optB88-vdW//rev-vdW-DF2 predicts that Mo(321) slab with a CO adsorbate layer (1.11 nm² cell) (remark: the surface itself rearranges; at best metastable in rev-vdW-DF2) has an integral adsorption energy per adsorbate at 17.1 nm⁻² (negative if bound) of -1.41 eV.
r2SCAN predicts that an O atom (bonded to 2 In and 2 Zn; 3.29 Å from the defect) at an O vacancy (charge +2; the missing O was bonded to 1 Ga and 2 Zn; nearest metals Zn at 2.0 Å, Zn at 2.0 Å, Ga at 2.6 Å, Ga at 2.9 Å and In at 3.7 Å) in InGaZnO$_{4}$ (amorphous) (remark: such values missed their lab check; a learned potential made the glass; includes a lasting rearrangement of the glass) has a ¹⁷O NMR quadrupolar coupling parameter C_Q of 3.43 MHz and an electric field gradient asymmetry parameter of 0.59.